{"compound": "Y2Pd", "space_group": "#62", "system": "(210)-oriented surface", "method": "r2SCAN meta-GGA", "work function [eV]": 3.35}
{"compound": "HfNi2Si2", "space_group": "#139", "system": "(112)-oriented surface, no spin", "method": "r2SCAN meta-GGA", "work function [eV]": 4.69}
{"compound": "Zr3Re2Si3C", "space_group": "#193", "system": "(10-10)-oriented surface", "method": "r2SCAN meta-GGA", "work function [eV]": 4.63}
{"compound": "Cu2Al", "space_group": "P6122", "system": "(11-20) surface", "method": "r2SCAN meta-GGA", "work function [eV]": 4.55}
{"compound": "Hf15Ti4C16As4", "space_group": "#166", "system": "(0001)-oriented surface", "method": "r²SCAN+rVV10", "work function [eV]": 5.72}
{"compound": "RhSnSb", "space_group": "#216", "system": "(110)-oriented surface", "method": "r2SCAN meta-GGA", "work function [eV]": 4.56}
{"compound": "VAg6Al2", "space_group": "#139", "system": "(001)-oriented surface", "method": "r2SCAN meta-GGA", "work function [eV]": 4.19}
{"compound": "Cr3B2", "space_group": "#65", "system": "(131)-oriented surface", "method": "r2SCAN meta-GGA", "work function [eV]": 4.19}
{"compound": "Ti2NS2", "space_group": "#166", "system": "(0001)-oriented surface", "method": "r2SCAN meta-GGA", "work function [eV]": 5.89}
{"compound": "ZrSiSb", "space_group": "P4/nmm", "system": "(001) surface", "method": "r2SCAN meta-GGA", "work function [eV]": 4.95}
{"compound": "Sr2SnO", "space_group": "#63", "system": "(130)-oriented surface", "method": "r2SCAN meta-GGA", "work function [eV]": 2.94}
{"compound": "Tl5Cu4Sc10Se4S16", "space_group": "#10", "system": "(001)-oriented surface", "method": "r²SCAN+rVV10", "work function [eV]": 4.85}